Simulation summary

With PET-MAD-S 1.6 (machine-learned potential), we obtain for the point defect Lu_Mg (4-fold site) in orthorhombic Mg2SiO4 (Cmc21, #36) (1 in 12) a substitution energy of -0.30 eV.

Calculations on the (110) surface of La2O (P4/mmm) (12.8 Å film) with r2SCAN yield a surface energy of 0.69 J/m2.

With r2SCAN, we obtain for Mg2YAu2 (I4/mmm) a density of states within about 0.4 eV of the Fermi level of 0.502 states/eV per atom.

Calculations on monoclinic MgHgZn2Se4 (Cm, #8) with r2SCAN yield a hole mass (harmonic mean over directions) of 0.393 m_e, a shear modulus (Hill average) of 20.48 GPa, a Young's modulus (Hill average) of 54.71 GPa, a Poisson's ratio (Hill average) of 0.336, a longitudinal speed of sound in a polycrystal of 3.873 km/s and a transverse speed of sound in a polycrystal of 1.924 km/s.

With PBEsol, we obtain for the point defect Sc_Ba (site 2 of 2) in hexagonal BaFeO3 (1 in 6) a lattice constant a of 5.511 Å, a lattice constant c of 13.61 Å and a change in volume per atom of -1.931 %.

With rev-vdW-DF2, we obtain for a 2D sheet of monoclinic PdNb2S6 (C2/m, #12) (1 layer) a computed band gap of 0.00 eV.

Calculations on the point defect Ta_Ti in tetragonal TiCoPtAl (I-4m2, #119) (1 in 8) with HSE06 yield a substitution energy of 1.34 eV.

Calculations on a neutral Zn vacancy in Ca6ZnAl (C2/m) (32-atom cell, from the pure elements) with BEEF-vdW (remark: doubtful: it includes the strain energy of another functional's geometry) yield a defect formation energy of 1.01 eV.

Calculations on the cubic La6NiSn2 (111) surface (Fm-3m, #225) (17.6 Å film) with SG4 yield a density of states within about 0.2 eV of the Fermi level of 1.180 states/eV per atom.

With mBEEF, we obtain for the neutral point defect Pd_i in hexagonal La2PdSb2 (P63mc, #186) (40-atom cell, from the pure elements) (remark: doubtful: it includes the strain energy of another functional's geometry) a defect formation energy of -0.78 eV.

Calculations on Au2Sn (I4/mmm) with r2SCAN+SOC yield a density of states within about 0.2 eV of the Fermi level of 0.285 states/eV per atom and a mean Fermi velocity of 10.83 10⁵ m/s.

With r2SCAN, we obtain for SnSi5C2 (Pmm2) a lattice constant a of 2.729 Å, a lattice constant b of 8.306 Å, a lattice constant c of 5.179 Å, a density of 4.005 g/cm³, a mean distance to the nearest neighbour of 2.034 Å and a mean distance from Si to its nearest neighbour of 2.072 Å.

With HSE06, we obtain for a neutral Mg-on-Ge antisite in SrMgZn2Ge2 (P-3m1) (24-atom cell, from the pure elements) (remark: doubtful: it includes the strain energy of another functional's geometry) a defect formation energy of 1.73 eV.

Calculations on ZnMoO4 (P2/c) with RS-DDH yield a computed widest gap near the Fermi level of 3.859 eV and a computed gap between filled and empty levels of 3.859 eV. Experiment gives it a band gap of 3.22 eV (wolframite).

Calculations on the point defect Mg_Sn in tetragonal AuInSn (P42/mmc, #131) (1 in 8) with r2SCAN+SOC (remark: doubtful) yield a substitution energy of -1.05 eV.

Calculations on the hexagonal Zr2RuGa3 (10-10) surface (P63/mmc, #194) (13.5 Å film) with HSE06 yield a computed band gap of 0.00 eV.

Calculations on triclinic Ag2SnSi3As6 (P1, #1) with PET-MAD-S 1.6 (machine-learned potential) yield an energy of formation of -0.01 eV/atom.

Calculations on the neutral point defect V_Ga (site 4 of 5) in tetragonal Sr2MgGa7 (P-4m2, #115) (30-atom cell) with PBEsol (remark: doubtful: it relaxed to a cell whose proportions differ from the given one's by over 8%) yield a density of states within about 0.4 eV of the Fermi level of 0.330 states/eV per atom.

With HSE06, we obtain for the neutral point defect Na_Br in cubic Na4BrI3 (Pm-3m, #221) (32-atom cell, from the pure elements) (remark: doubtful: it includes the strain energy of another functional's geometry) a defect formation energy of 4.57 eV.

With PET-OMat-S (machine-learned potential), we obtain for the point defect Ga_Ge in tetragonal La4Ge2As (I-42d, #122) (1 in 8) a substitution energy of 0.88 eV.

Calculations on Pd substituting for Ru (site 1 of 5) in Ru4Ir (P-6m2) (4.17% Pd) with MS-PBEl yield a density of states within about 0.4 eV of the Fermi level of 0.823 states/eV per atom.

Calculations on the orthorhombic AgHgSI (010) surface (P212121, #19) (7.6 Å film) with HSEsol yield an electron affinity of 3.73 eV.

Calculations on monoclinic Y2Ni2Cu3 (C2/m, #12) with PBEsol (remark: without LO-TO splitting) yield a top optical phonon of 231 cm-1.

With r2SCAN, we obtain for tetragonal Zr4PdAu (P4/mmm, #123) a volume of 20.6 Å³/atom.

With r2SCAN, we obtain for the orthorhombic Li3NbO4 (010) surface (Pmn21, #31) (11.2 Å film) a surface energy of 0.51 J/m2.

With PBEsol, we obtain for the point defect Ge_Si (site 1 of 5) in monoclinic CoNi4Si10 (C2/m, #12) (1 in 30) a density of states within about 0.4 eV of the Fermi level of 0.237 states/eV per atom.

With r2SCAN+rVV10, we obtain for PdPt2NiS8 (C2/m) (remark: doubtful: it includes the strain energy of another functional's geometry) an energy of formation of -0.41 eV/atom.

With PBEsol, we obtain for a neutral Al vacancy (site 3 of 3) in ScCo4Al3 (P4/mmm) (32-atom cell) a density of states within about 0.4 eV of the Fermi level of 0.502 states/eV per atom.

Calculations on the (010) surface of Y2Rh2Zn (Immm) (11.6 Å film) with HSE03 (remark: doubtful: it includes the strain energy of another functional's geometry) yield a surface energy of 1.44 J/m2.

With HISS, we obtain for the monoclinic KScTi2O6 (001) surface (C2/c, #15) (11.7 Å film) an electron affinity of 1.75 eV.

Calculations on the point defect Ge_Sb in tetragonal ScHfSb (P4/nmm, #129) (1 in 8) with r2SCAN+SOC yield a density of states within about 0.4 eV of the Fermi level of 0.729 states/eV per atom.

With LDA, we obtain for tetragonal Sc3Pd2Ni (P4/mmm, #123) a density of states within about 0.4 eV of the Fermi level of 0.729 states/eV per atom.